DFT results

AuInGeSe₂S₂ (C2), +1.6% uniaxial strain along [100]; DFT (r2SCAN) (remark: doubtful); direction-averaged hole mass m_h (harmonic mean): 1.268 m₀
Ni5Al6 (Immm); SCAN; density of states within about 0.4 eV of the Fermi energy: 0.389 states/eV per atom